Q: What does r2SCAN+rVV10 give for Li2PuRb2Se4 (space group No. 12)?
A: The ΔE_f is -1.55 eV/atom.

Task: estimate the r²SCAN result for Ca2CoH5 (space group No. 107).
Answer: ΔE_f -0.56 eV/atom

Task: estimate the r²SCAN result for HoRu2Si2 (space group I4/mmm).
Answer: ΔE_f -0.98 eV/atom

Task: estimate the r2SCAN+rVV10 result for BrCs2I5Pa (space group No. 107).
Answer: ΔE_f -1.58 eV/atom

Task: estimate the r2SCAN+rVV10 result for CoRb2S4V (space group No. 70).
Answer: ΔE_f -1.22 eV/atom

Q: What does r2SCAN+rVV10 give for Cl8K3Pu2 (space group No. 65)?
A: The ΔE_f is -2.36 eV/atom.

Task: estimate the r²SCAN result for F2InLa2 (space group No. 139).
Answer: ΔE_f -2.65 eV/atom

Q: What does r²SCAN give for Ag6Al3Ga2 (space group No. 166)?
A: The ΔE_f is 0.01 eV/atom.